Cr3Al2B (chromium aluminum boride) (P4132) by GGA-PBE → highest spin moment of any atom 0.120 μ_B
VPt2Ni (P21/m) by GGA-PBE → highest spin moment of any atom 0.010 μ_B